DFT results

amorphous phase of Ga<sub>2</sub>O<sub>3</sub>, reaction Ga-O + H2S → Ga-SH + H-O of one molecule with one Ga-O bond, unreacted molecule adjacent to a 1.91 Å bond picked for a low-energy TS, target Ga 5-fold coordinated by O, leaving O 3-fold by Ga at 120° and 121° to the bond
functional: r2SCAN+rVV10
remark: a learned potential made the glass
Bader charge of the attacked Ga: 1.95 e
Bader charge of the leaving O: -1.29 e
Bader charge of the molecule's S: 0.00 e
Bader charge of the transferred H: 0.02 e